compound; system; functional; remark; result
amorphous multicomponent oxide with In, Ga and Zn cations in a mole ratio of 5:1:3; "In atom (with a share of the trapped electrons; neighbours O at 2.12, 2.21, 2.22, 2.23 and 2.23 Å; nearest metal Zn at 2.91 Å; 2.06 Å from the defect) at an O vacancy (charge 0; the missing O was bonded to 2 In and 1 Zn; nearest metals In at 1.4 Å, In at 2.1 Å, Zn at 2.2 Å, In at 3.2 Å and Zn at 3.3 Å)"; LAK ΔSCF on r2SCAN geometries; "not checked against measurements; a learned potential made the glass"; In 3d core-level binding energy shift relative to the In average in the defect-free film -0.30 eV
amorphous In2O3; "In atom (neighbours O at 2.11, 2.15, 2.17, 2.21 and 2.25 Å; H at 1.93 Å; nearest metal In at 3.23 Å; 1.93 Å from the defect) at an O vacancy holding two H (charge +2; as one H on metal and a hydroxyl; the missing O was bonded to 4 In; nearest metals In at 1.9 Å, In at 2.2 Å, In at 2.3 Å, In at 2.5 Å and In at 3.7 Å)"; r2SCAN ΔSCF; "not checked against measurements; a learned potential made the glass; without the cell's charged background, about 0.2 eV higher per unit of positive charge"; In 3d core-level binding energy shift relative to the In average in the defect-free film 0.06 eV
amorphous indium-gallium oxide (3:1 In:Ga); "In atom (with a share of the trapped electrons; neighbours O at 2.12, 2.14, 2.16 and 2.27 Å; nearest metal In at 2.86 Å; 4.28 Å from the defect) at interstitial H (charge -1; as a hydroxyl; nearest metals Ga at 2.4 Å, Ga at 2.5 Å, In at 2.7 Å, Ga at 2.8 Å and In at 3.0 Å)"; LAK ΔSCF on r2SCAN geometries; "not checked against measurements; a learned potential made the glass; it may ionize in a larger cell; metals trap two of the electrons, and in HSE06 such forms are almost never as stable as charge +1; includes a lasting rearrangement of the glass; without the cell's charged background, about 0.2 eV higher per unit of positive charge"; In 3d core-level binding energy shift relative to the In average in the defect-free film -0.22 eV
amorphous multicomponent oxide with In, Ga and Zn cations in a mole ratio of 10:1:1; "In atom (neighbours O at 2.08, 2.09, 2.09, 2.16 and 2.23 Å; nearest metal In at 3.14 Å), defect-free quenched configuration #4"; r2SCAN ΔSCF; "not checked against measurements; a learned potential made the glass"; In 3d core-level binding energy shift relative to the In average in the defect-free film -0.10 eV
amorphous multicomponent oxide with In, Ga and Zn cations in a mole ratio of 1:4:1; "In atom (with a share of the trapped electrons; neighbours O at 2.11, 2.14, 2.15, 2.31 and 2.51 Å; nearest metal In at 2.92 Å; 2.91 Å from the defect) at interstitial H (charge -1; as a hydroxyl; nearest metals Ga at 2.4 Å, Zn at 2.6 Å, In at 2.8 Å, In at 2.9 Å and Ga at 3.2 Å)"; LAK ΔSCF on r2SCAN geometries; "not checked against measurements; a learned potential made the glass; metals trap two of the electrons, and in HSE06 such forms are almost never as stable as charge +1; without the cell's charged background, about 0.2 eV higher per unit of positive charge"; In 3d core-level binding energy shift relative to the In average in the defect-free film -0.63 eV
amorphous multicomponent oxide with In, Ga and Zn cations in a mole ratio of 3:1:1; "In atom (neighbours O at 2.13, 2.14, 2.18, 2.22 and 2.29 Å; H at 1.91 Å; nearest metal Zn at 3.09 Å; 1.91 Å from the defect) at an O vacancy holding one H (charge +1; as H on metal; the missing O was bonded to 3 In; nearest metals In at 2.0 Å, In at 2.1 Å, In at 2.2 Å, In at 3.2 Å and Ga at 3.6 Å)"; r2SCAN ΔSCF; "not checked against measurements; a learned potential made the glass; without the cell's charged background, about 0.2 eV higher per unit of positive charge"; In 3d core-level binding energy shift relative to the In average in the defect-free film 0.07 eV
amorphous multicomponent oxide with In, Ga and Zn cations in a mole ratio of 2:2:1; "In atom (neighbours O at 2.11, 2.12, 2.17, 2.34 and 2.39 Å; H at 1.89 Å; nearest metal Zn at 2.94 Å; 1.89 Å from the defect) at interstitial H (charge -1; as H on metal; nearest metals In at 1.9 Å, In at 2.0 Å, In at 2.2 Å, Zn at 2.9 Å and Ga at 3.2 Å)"; r2SCAN ΔSCF; "not checked against measurements; a learned potential made the glass; usually not the lowest form at this charge; without the cell's charged background, about 0.2 eV higher per unit of positive charge"; In 3d core-level binding energy shift relative to the In average in the defect-free film -0.13 eV
InP; P_In defect, charge 0, atom: In with 4 P at 2.52 to 2.58 Å, 4.1 Å from the defect; r2SCAN ΔSCF; "such values missed their lab check, which had only other elements; one k-point can split like atoms by about 0.3 eV"; "In 3d core-level shift relative to the perfect crystal -0.25 eV; initial-state term of ΔE_B(In 3d) (defective minus perfect crystal) -0.25 eV; ΔE_B(In 3d) due to final-state effects (vs. the pristine host) 0.00 eV"
amorphous InGaZnO4 (cooled at 270 K/ps); metal atom (of those within 4 Å) whose 1s level changes most at interstitial H (charge +1); HSE06 ΔSCF on r2SCAN geometries; "not checked against measurements; a learned potential made the glass; without the cell's charged background, about 0.2 eV higher per unit of positive charge; some sites include a lasting rearrangement of the glass"; "lowest In 3d chemical shift from the mean indium binding energy in the defect-free film (8 sites where the atom is indium) -0.07 eV; maximum ΔE_B(In 3d) over 8 In-occupied sites, referenced to the mean for In in the defect-free film 0.81 eV; ΔE_B(In 3d) relative to the In average in the defect-free film (mean of the 3 sites coordinated to 5 O) 0.44 eV; ΔE_B(In 3d) relative to the In average in the defect-free film (mean of the 4 sites coordinated to 6 O) 0.08 eV; Zn 2p ⟨ΔE_b⟩ over 12 Zn sites (zero at the mean Zn binding energy of the film without defects) 0.45 eV; lowest Zn 2p chemical shift from the mean zinc binding energy in the defect-free film (12 sites where the atom is zinc) -0.05 eV"
amorphous multicomponent oxide with In, Ga and Zn cations in a mole ratio of 2:1:1; "In atom (neighbours O at 2.07, 2.10, 2.15, 2.19 and 2.40 Å; nearest metal Zn at 3.31 Å; 3.0 Å from the defect) at interstitial H (charge +1; as a hydroxyl; nearest metals Zn at 2.3 Å, Zn at 2.3 Å, In at 2.6 Å, Ga at 2.8 Å and In at 3.0 Å)"; r2SCAN ΔSCF; "not checked against measurements; a learned potential made the glass; without the cell's charged background, about 0.2 eV higher per unit of positive charge"; In 3d core-level binding energy shift relative to the In average in the defect-free film 0.64 eV
amorphous multicomponent oxide with In, Ga and Zn cations in a mole ratio of 1:3:2; "In atom (neighbours O at 2.05, 2.05, 2.11, 2.24 and 2.35 Å; nearest metal Zn at 3.17 Å), defect-free quenched configuration #4"; HSE06 ΔSCF on r2SCAN geometries; "not checked against measurements; a learned potential made the glass"; In 3d core-level binding energy shift relative to the In average in the defect-free film 0.09 eV
non-crystalline HfO2 layer over a non-crystalline In3GaZn2O8 underlayer; "In atom (bonded to 6 O at 2.12 to 2.27 Å; 6.6 Å into the amorphous In3GaZn2O8 from the interface) in a stack"; HSE06 ΔSCF; "atoms' shifts narrowly missed their lab check; one small model of the interface"; ΔBE(In 3d) vs. the amorphous In3GaZn2O8 interior mean -0.42 eV
amorphous SiO2 on amorphous InGaZnO4 (model 2); "In atom (bonded to 5 O at 2.08 to 2.33 Å; 3.6 Å into the amorphous InGaZnO4 from the interface) in a stack"; r2SCAN ΔSCF on HSE06 geometries; "atoms' shifts narrowly missed their lab check; one small model of the interface"; ΔBE(In 3d) vs. the amorphous InGaZnO4 interior mean 0.23 eV
amorphous multicomponent oxide with In, Ga and Zn cations in a mole ratio of 1:3:6; "In atom (with a share of the trapped electrons; neighbours O at 2.17, 2.17, 2.18 and 2.35 Å; nearest metal Zn at 2.91 Å; 5.68 Å from the defect) at interstitial H (charge -1; as a hydroxyl; nearest metals Ga at 2.3 Å, Zn at 2.4 Å, Zn at 2.7 Å, Zn at 2.8 Å and In at 3.0 Å)"; HSE06 ΔSCF on r2SCAN geometries; "not checked against measurements; a learned potential made the glass; metals trap two of the electrons, and in HSE06 such forms are almost never as stable as charge +1; without the cell's charged background, about 0.2 eV higher per unit of positive charge"; In 3d core-level binding energy shift relative to the In average in the defect-free film -0.67 eV
amorphous In-Ga-Zn oxide (In:Ga:Zn = 3:1:2); "In atom (neighbours O at 2.13, 2.18, 2.19 and 2.41 Å; H at 1.77 Å; nearest metal Zn at 3.23 Å; 1.77 Å from the defect) at an O vacancy holding one H (charge -1; as H on metal; the missing O was bonded to 2 In and 1 Ga; nearest metals In at 2.0 Å, In at 2.3 Å, Ga at 2.4 Å, Ga at 3.0 Å and Zn at 3.5 Å)"; LAK ΔSCF on r2SCAN geometries; "not checked against measurements; a learned potential made the glass; metals trap two of the electrons, and in HSE06 such forms are almost never as stable as charge +1; without the cell's charged background, about 0.2 eV higher per unit of positive charge"; In 3d core-level binding energy shift relative to the In average in the defect-free film 0.19 eV
amorphous In-Zn oxide (In:Zn = 1:2); "In atom (with a share of the trapped electrons; neighbours O at 2.14, 2.15 and 2.17 Å; nearest metal Zn at 2.63 Å; 1.3 Å from the defect) at an O vacancy (charge 0; the missing O was bonded to 1 In and 3 Zn; nearest metals In at 1.3 Å, Zn at 1.7 Å, Zn at 2.4 Å, Zn at 2.6 Å and Zn at 3.5 Å)"; HSE06 ΔSCF on r2SCAN geometries; "not checked against measurements; a learned potential made the glass"; In 3d core-level binding energy shift relative to the In average in the defect-free film 0.27 eV
amorphous indium-zinc oxide (1:5 In:Zn); "In atom (neighbours O at 2.16, 2.17, 2.17 and 2.23 Å; H at 1.76 Å; nearest metal Zn at 3.05 Å; 1.76 Å from the defect) at an O vacancy holding two H (charge +2; as one H on metal and a hydroxyl; the missing O was bonded to 3 In; nearest metals In at 2.1 Å, In at 2.2 Å, In at 2.9 Å, Zn at 3.5 Å and In at 3.6 Å)"; HSE06 ΔSCF on r2SCAN geometries; "not checked against measurements; a learned potential made the glass; without the cell's charged background, about 0.2 eV higher per unit of positive charge"; In 3d core-level binding energy shift relative to the In average in the defect-free film 0.15 eV
amorphous indium-gallium oxide (1:2 In:Ga); "In atom (neighbours O at 2.01, 2.09, 2.20, 2.23 and 2.26 Å; nearest metal Ga at 3.04 Å), defect-free quenched configuration #2"; LAK ΔSCF on r2SCAN geometries; "not checked against measurements; a learned potential made the glass"; In 3d core-level binding energy shift relative to the In average in the defect-free film 0.35 eV
amorphous indium-gallium oxide (2:1 In:Ga); "In atom (neighbours O at 2.12, 2.13, 2.18, 2.22 and 2.28 Å; H at 1.95 Å; nearest metal Ga at 2.95 Å; 1.95 Å from the defect) at an O vacancy holding two H (charge 0; as two H on metals; the missing O was bonded to 4 In; nearest metals In at 2.1 Å, In at 2.2 Å, In at 2.6 Å, In at 2.6 Å and In at 3.5 Å)"; LAK ΔSCF on r2SCAN geometries; "not checked against measurements; a learned potential made the glass"; In 3d core-level binding energy shift relative to the In average in the defect-free film 0.21 eV
non-crystalline Al2O3 layer over a non-crystalline In3GaZn2O8 underlayer; "In atom (bonded to 4 O at 2.03 to 2.12 Å; 3.5 Å from the defect's centre; 4.9 Å into the amorphous In3GaZn2O8 from the interface) at an O vacancy with added 2 H (charge +2; 2.0 Å into the amorphous In3GaZn2O8 from the interface) in a stack"; HSE06 ΔSCF; "atoms' shifts narrowly missed their lab check; one small model of the interface; includes a wider rearrangement of the stack; the passivant doesn't stay bonded at the defect"; XPS binding-energy shift of In 3d from the same atom's defect-free value 1.06 eV
amorphous multicomponent oxide with In, Ga and Zn cations in a mole ratio of 2:1:2; "metal with a share of the trapped electrons at an O vacancy holding one H (charge -1; with two electrons trapped on metals)"; LAK ΔSCF on r2SCAN geometries; "not checked against measurements; a learned potential made the glass; without the cell's charged background, about 0.2 eV higher per unit of positive charge; some sites may ionize in a larger cell; some sites aren't minima in HSE06; some sites include a lasting rearrangement of the glass; most sites are probably less stable than at charge +1"; "In 3d ⟨ΔE_b⟩ over 10 In sites (zero at the mean In binding energy of the film without defects) -0.34 eV; lowest In 3d chemical shift from the mean indium binding energy in the defect-free film (10 sites where the atom is indium) -0.71 eV; maximum ΔE_B(In 3d) over 10 In-occupied sites, referenced to the mean for In in the defect-free film -0.04 eV"
amorphous multicomponent oxide with In, Ga and Zn cations in a mole ratio of 4:1:1; "In atom (neighbours O at 2.12, 2.14, 2.15 and 2.15 Å; H at 1.81 Å; nearest metal In at 3.17 Å; 1.81 Å from the defect) at interstitial H (charge -1; as H on metal; nearest metals In at 1.8 Å, In at 2.0 Å, In at 2.4 Å, In at 3.2 Å and In at 3.6 Å)"; HSE06 ΔSCF on r2SCAN geometries; "not checked against measurements; a learned potential made the glass; the structure isn't a minimum in HSE06; usually not the lowest form at this charge; includes a lasting rearrangement of the glass; without the cell's charged background, about 0.2 eV higher per unit of positive charge"; In 3d core-level binding energy shift relative to the In average in the defect-free film 0.18 eV
amorphous HfO2 on amorphous In2O3; "In atom (bonded to 4 O at 2.06 to 2.31 Å and 1 N at 2.13 Å; bonded to the added N; 2.4 Å into the amorphous In2O3 from the interface) at an O vacancy with added NH (charge +2; 1.3 Å into the amorphous In2O3 from the interface) in a stack"; HSE06 ΔSCF; "atoms' shifts narrowly missed their lab check; one small model of the interface; includes a wider rearrangement of the stack"; XPS binding-energy shift of In 3d from the same atom's defect-free value 0.22 eV
epitaxial In0.5Ga0.5P constrained to the in-plane lattice of its GaAs(001) substrate; "In atom (bonded to 4 P at 2.52 Å; 7.7 Å into the In0.5Ga0.5P from the interface) in a stack"; PBEsol ΔSCF on HSE06 geometries; "atoms' shifts narrowly missed their lab check; one small model of the interface; the alloy is an ordered stand-in"; "In 3d BE shift (reference: mean peak position inside the In0.5Ga0.5P) -0.01 eV; initial-state In 3d binding-energy shift with respect to the average line position in the In0.5Ga0.5P interior -0.01 eV; final-state (relaxation) component of the In 3d chemical shift referenced to the mean peak position inside the In0.5Ga0.5P 0.00 eV"
amorphous In-Ga-Zn oxide (In:Ga:Zn = 4:2:3); "In atom (neighbours O at 2.06, 2.11, 2.17, 2.20 and 2.29 Å; nearest metal In at 3.18 Å), defect-free, quenched sample 5"; r2SCAN ΔSCF; "not checked against measurements; a learned potential made the glass"; In 3d core-level binding energy shift relative to the In average in the defect-free film 0.12 eV
Al2O3-covered, arsenic-terminated In0.5Ga0.5As(001); "In atom (bonded to 3 As at 2.55 to 2.56 Å; 4.2 Å from the defect's centre; 5.7 Å into the In0.5Ga0.5As from the interface) at O on As's site with added H (charge +2; 3.0 Å into the In0.5Ga0.5As from the interface) in a stack"; r2SCAN ΔSCF on HSE06 geometries; "atoms' shifts narrowly missed their lab check; one small model of the interface; the alloy is an ordered stand-in"; In 3d CLS vs. the mean BE in the defect-free In0.5Ga0.5As interior 0.82 eV
amorphous multicomponent oxide with In, Ga and Zn cations in a mole ratio of 5:1:6; "In atom (with a share of the trapped electrons; neighbours O at 2.10, 2.29 and 2.31 Å; nearest metal In at 3.26 Å; 1.68 Å from the defect) at an O vacancy holding one H (charge -1; as H on metal; the missing O was bonded to 1 In, 1 Ga and 1 Zn; nearest metals In at 1.7 Å, In at 2.0 Å, In at 2.3 Å, Zn at 2.3 Å and Zn at 3.7 Å)"; LAK ΔSCF on r2SCAN geometries; "not checked against measurements; a learned potential made the glass; the structure isn't a minimum in HSE06; metals trap two of the electrons, and in HSE06 such forms are almost never as stable as charge +1; without the cell's charged background, about 0.2 eV higher per unit of positive charge"; In 3d core-level binding energy shift relative to the In average in the defect-free film -0.27 eV
amorphous In-Ga-Zn oxide (In:Ga:Zn = 1:1:2); metal with a share of the trapped electrons at an O vacancy (charge 0); r2SCAN ΔSCF; "not checked against measurements; a learned potential made the glass; some sites may ionize in a larger cell; some sites aren't minima in HSE06; some sites include a lasting rearrangement of the glass"; "In 3d ⟨ΔE_b⟩ over 12 In sites (zero at the mean In binding energy of the film without defects) -0.31 eV; lowest In 3d chemical shift from the mean indium binding energy in the defect-free film (12 sites where the atom is indium) -0.76 eV; maximum ΔE_B(In 3d) over 12 In-occupied sites, referenced to the mean for In in the defect-free film -0.09 eV; intersite spread in the chemical shift of the In 3d photoelectron binding energy (1σ, restricted to the 12 sites where that atom is In) 0.21 eV"
amorphous multicomponent oxide with In, Ga and Zn cations in a mole ratio of 1:2:1; "In atom (neighbours O at 2.01, 2.18, 2.25, 2.49 and 2.58 Å; H at 1.82 Å; nearest metal In at 3.04 Å; 1.82 Å from the defect) at an O vacancy holding two H (charge 0; as two H on metals; the missing O was bonded to 3 In; nearest metals In at 2.1 Å, In at 2.1 Å, In at 2.1 Å, Ga at 3.2 Å and Zn at 3.7 Å)"; r2SCAN ΔSCF; "not checked against measurements; a learned potential made the glass"; In 3d core-level binding energy shift relative to the In average in the defect-free film 0.34 eV
amorphous indium-zinc oxide (1:3 In:Zn); "metal with a share of the trapped electrons at an O vacancy holding one H (charge -1; with two electrons trapped on metals)"; LAK ΔSCF on r2SCAN geometries; "not checked against measurements; a learned potential made the glass; without the cell's charged background, about 0.2 eV higher per unit of positive charge; most sites may ionize in a larger cell; some sites include a lasting rearrangement of the glass; most sites are probably less stable than at charge +1"; "In 3d ⟨ΔE_b⟩ over 5 In sites (zero at the mean In binding energy of the film without defects) -0.42 eV; lowest In 3d chemical shift from the mean indium binding energy in the defect-free film (5 sites where the atom is indium) -0.71 eV; maximum ΔE_B(In 3d) over 5 In-occupied sites, referenced to the mean for In in the defect-free film -0.13 eV; Zn 2p ⟨ΔE_b⟩ over 10 Zn sites (zero at the mean Zn binding energy of the film without defects) 0.05 eV; lowest Zn 2p chemical shift from the mean zinc binding energy in the defect-free film (10 sites where the atom is zinc) -0.37 eV; maximum ΔE_B(Zn 2p) over 10 Zn-occupied sites, referenced to the mean for Zn in the defect-free film 0.48 eV"
amorphous In-Zn oxide (In:Zn = 1:1); "In atom (neighbours O at 2.11, 2.15, 2.25 and 2.31 Å; H at 1.80 Å; nearest metal Zn at 3.06 Å; 1.8 Å from the defect) at an O vacancy holding one H (charge -1; as H on metal; the missing O was bonded to 2 In and 1 Zn; nearest metals In at 1.9 Å, Zn at 2.1 Å, In at 2.2 Å, In at 3.2 Å and Zn at 3.6 Å)"; LAK ΔSCF on r2SCAN geometries; "not checked against measurements; a learned potential made the glass; the structure isn't a minimum in HSE06; it may ionize in a larger cell; metals trap two of the electrons, and in HSE06 such forms are almost never as stable as charge +1; without the cell's charged background, about 0.2 eV higher per unit of positive charge"; In 3d core-level binding energy shift relative to the In average in the defect-free film 0.51 eV
amorphous indium-gallium oxide (1:1 In:Ga); "In atom (neighbours O at 2.08, 2.14, 2.26, 2.33 and 2.41 Å; H at 1.78 Å; nearest metal Ga at 2.92 Å; 1.78 Å from the defect) at interstitial H (charge -1; as H on metal; nearest metals In at 1.8 Å, Ga at 2.1 Å, In at 2.3 Å, Ga at 3.3 Å and In at 3.4 Å)"; LAK ΔSCF on r2SCAN geometries; "not checked against measurements; a learned potential made the glass; usually not the lowest form at this charge; without the cell's charged background, about 0.2 eV higher per unit of positive charge"; In 3d core-level binding energy shift relative to the In average in the defect-free film -0.44 eV